PBEsol on HSE06 geometries gives the Ru_Ti defect in rutile TiO2 (charge -1, spin 1/2, about D2h symmetry, nucleus: Ru with 6 O at 2.00 to 2.05 Å, part of the defect and with the most spin) (remark: not checked against measurements) a quadrupole coupling eQVzz/h of ¹⁰¹Ru of -105 MHz.

hybrid DFT (HSE06) predicts that the Ru_i defect in corundum (Al2O3) (charge -1, spin 1/2, about C1 symmetry, nucleus: Ru with 4 O at 2.01 to 2.52 Å and 3 Al at 2.19 to 2.28 Å, part of the defect and with the most spin) (remark: not checked against measurements; this charge is never the stable one) has a quadrupole coupling eQVzz/h of ¹⁰¹Ru of -162 MHz and a field-gradient asymmetry η of 0.77.

hybrid DFT (HSE06) predicts that the Ru_Zr defect in monoclinic ZrO2 in P21/c (charge -1, spin 1/2, about C1 symmetry, nucleus: Ru with 6 O at 1.99 to 2.23 Å, part of the defect and with the most spin) (remark: not checked against measurements; the sign means little, as η is near 1) has a quadrupole coupling eQVzz/h of ¹⁰¹Ru of 140 MHz and a field-gradient asymmetry η of 0.95.

r2SCAN on HSE06 geometries gives Ru on Ti's site in tetragonal SrTiO3 in I4/mcm (charge +1, spin 3/2, about C1 symmetry, nucleus: Ru with 6 O at 1.90 to 1.96 Å, part of the defect and with the most spin) (remark: not checked against measurements; some of the distortion may be the host's own) a quadrupole coupling eQVzz/h of ¹⁰¹Ru of -4.50 MHz.